amorphous oxide with a metal composition of In:Ga:Zn = 2:1:2, Zn atom (bonded to 4 O; 2.76 Å from the defect) at an O vacancy holding two H (charge +2; as one H on metal and a hydroxyl; the missing O was bonded to 3 In and 1 Ga; nearest metals Ga at 1.8 Å, In at 2.3 Å, In at 2.5 Å, In at 2.5 Å and Ga at 3.6 Å)
functional: r2SCAN meta-GGA
remark: not checked against measurements; a learned potential made the glass; without the cell's charged background, about 0.2 eV higher per unit of positive charge; with the core hole its sign may differ
Zn 1s binding energy shift in the initial-state approximation, relative to the Zn mean in the pristine film: 0.47 eV
initial-state Zn 1s core-level binding energy shift relative to the same atom in the defect-free structure: 0.14 eV